Calculated properties

DFT (LDA) predicts that Zn3CdTe4 (space group P-43m) has an average volume per atom of 29 Å³ per atom.
DFT (LDA) gives Mo2S3Se (space group C2/m) (biaxial ε_∥ = -0.8%, (100) plane) a directionally averaged hole effective mass (harmonic mean) of 0.817 m_e.
DFT-PBE predicts that MnCuCd2 (space group P4/mmm) (under biaxial strain of +2.4% in the (001) plane, other dimensions fixed) has a net magnetization of 1.0 μB/atom.
AM05 predicts that cubic perovskite AlBiO3 (space group Pm-3m) has an effective mass of electrons of 0.19 m_e.
DFT-r2SCAN predicts that MgLi2 (space group Fd-3m) (biaxial ε_∥ = +2%, (001) plane) has a near-Fermi-level density of states (DOS, window half-width ≈ 0.2 eV) of 0.473 states/eV per atom, an E_strain of 1.969 meV/atom and an avg. in-plane stress (+ = tension) of 0.716 GPa.
DFT-PBEsol gives Ge3N4 (space group I-43d) a relative energy vs. the P63/m polymorph of 48.93 meV/atom.
DFT-PBEsol gives MnTe (space group P63/mmc) (under 1 GPa) (remark: doubtful) a near-Fermi-level density of states (DOS, window half-width ≈ 0.2 eV) of 0.409 states/eV per atom.
PET-MAD-S 1.6 (machine-learned potential) predicts that β-Si3N4 (space group P63/m) (under 4 GPa) has a frequency of the lowest Γ-point optical mode (negative values denote imaginary frequencies) of 176.8 1/cm.